compound, space group, theory, remark, result, observed
Cs12SrHg11Sb12Se36, Cm, hybrid DFT (HSE06), -, net magnetic moment μ 0.00 μB/atom, -
hexagonal Zr5Sn3Si (10-10), P63/mcm, RPBE, -, E_ads(C) from RPBE 1.89 eV, -
2H-SiC (21-30), -, DFT (r2SCAN), -, specific surface energy 2.83 J m-2, SiC (phase not stated): mean surface energy 2.8 J/m² (ceramic)
orthorhombic CsNaAu2, Pnma, DFT (r2SCAN), -, rigidity modulus 10 GPa; E-modulus 25 GPa, -
tetragonal BaSm2FeTe5, I4/mcm, DFT (r2SCAN), 4f levels left out, calculated direct band gap 0.39 eV, -
monoclinic Pd5Si, C2/m, DFT (r2SCAN), -, volume per atom 14.6 Å³ per atom, -
hexagonal V2GeN (10-12), P63/mmc, DFT (r2SCAN), -, specific surface energy 1.69 J m-2, -
rhombohedral GaAlO2, R-3m, r2SCAN+rVV10, -, calculated Eg 0.00 eV, -